{"formula": "tetragonal Al2Pt2Ba", "sg": "I4/mmm", "case": "substitutional Pd impurity at the Pt site (Pd_Pt), 25% Pd", "xc": "WC", "density of states within about 0.4 eV of the Fermi energy [states/eV per atom]": 0.519}
{"formula": "triclinic Pt8LaCa3", "sg": "P1", "case": "neutral missing Pt atom (v_Pt) (site 4 of 4), 36-atom cell, from the pure elements", "xc": "MACE-MPA-0 (machine-learned potential)", "formation energy [eV]": 2.2}
{"formula": "monoclinic Cu2ThBa2Se5", "sg": "C2/m", "case": "(010) slab, 6.3 Å film", "xc": "PBEsol", "ionization potential [eV]": 3.7}
{"formula": "tetragonal AlZn", "sg": "P4/nmm", "case": "(100) slab, 9.8 Å film", "xc": "r2SCAN", "remark": "doubtful", "work function [eV]": 4.2}
{"formula": "rhombohedral HfBi2SrO6", "sg": "R3", "xc": "HSE06", "computed band-gap energy [eV]": 4.2}
{"formula": "cubic AlGa4CuO8", "sg": "F-43m", "case": "neutral H in an interstitial position (H_i), 28-atom cell", "xc": "MVS", "remark": "doubtful: a missing or small moment may come from starting with too little spin, or none", "density of states within about 0.4 eV of the Fermi energy [states/eV per atom]": 0.261}
{"formula": "tetragonal AlGaNi2Co2Ti2", "sg": "P-4m2", "case": "neutral missing Al atom (v_Al), 32-atom cell", "xc": "r2SCAN", "density of states within about 0.4 eV of the Fermi energy [states/eV per atom]": 0.345, "near-E_F spin polarization [%]": 57.43, "net μ_spin per cell [μB]": 13, "highest spin moment of any atom [μB]": 1.371}
{"formula": "tetragonal CuIr3La2P4", "sg": "P-4m2", "case": "neutral B in an interstitial position (B_i), 30-atom cell", "xc": "r2SCAN", "density of states within about 0.4 eV of the Fermi energy [states/eV per atom]": 0.338}
{"formula": "AlCo2Ti", "case": "slab model of the (100) surface, about 9 Å thick (on the ordered crystal's own axes), with Ga for the outermost Al", "xc": "r2SCAN", "remark": "doubtful: the cells may be in different spin or electronic states, so their differences needn't come from the stated change", "net magnetic moment μ [μB/atom]": 0.3}
{"formula": "CdHg4SSe4", "sg": "Imm2", "case": "neutral Se vacancy (site 3 of 4), 30-atom cell", "xc": "r2SCAN", "mean outward relaxation of the nearest neighbours around the defect [Å]": -0.289, "maximum atomic displacement in the host lattice [Å]": 1.073}
{"formula": "rhombohedral Mo3N2", "sg": "R-3c", "case": "(10-11) slab, 6.2 Å film", "xc": "HSE06", "computed band-gap energy [eV]": 0.0}
{"formula": "orthorhombic AuV5", "sg": "Cmmm", "xc": "HSE12s", "density of states within about 0.4 eV of the Fermi energy [states/eV per atom]": 0.714}